According to optB88-vdW//rev-vdW-DF2, the surface step CH$_{2}$CHCCH* + O* → CHCHCCH* + OH* on the (211) face of rhodium (remark: the same calculation in rev-vdW-DF2 missed its lab check) has a barrier height from the separately adsorbed reactants of 1.35 eV. At the RPBE//rev-vdW-DF2 level, the surface reaction Ta(CH$_{3}$)$_{3}$Cl$_{2}$(ads) + AlH(CH$_{3}$)$_{2}$(ads) → Ta(CH$_{3}$)$_{3}$Cl(ads) + AlH(CH$_{3}$)$_{2}$Cl(ads) on Al-terminated Al$_{3}$Ta(110) (remark: an adsorbed state has a lower form, perhaps behind a barrier; DFT didn't follow the whole path) shows a barrier height from the separately adsorbed reactants of 1.04 eV. According to rev-vdW-DF2, the reaction Ru(PhEt)(chd)* + O* → Ru(chd)* + cyclo[C(CH2CH3)CH(O)CHCHCHCH]* on Ru(10-15) (PhEt: ethylbenzene, chd: 1,3-cyclohexadiene) (remark: this method missed its lab check; a bond is so stretched that an adsorbate may be little more than its pieces; the saddle is only one stage's, and another may be higher; the barrier may be far too high, as the path may not begin at the reactant's lowest pose; the path may not begin at the reactant's pose; DFT didn't follow the whole path) has a barrier height from the separately adsorbed reactants of 2.63 eV. At the rev-vdW-DF2 level, the reaction MoO2(acac)2* + O* → MoO2(CH3C(O)CHC(CH2)O)(acac)* + OH* on Mo(111) (acac: acetylacetonate) (remark: this method missed its lab check) shows a barrier height from the separately adsorbed reactants of 0.72 eV.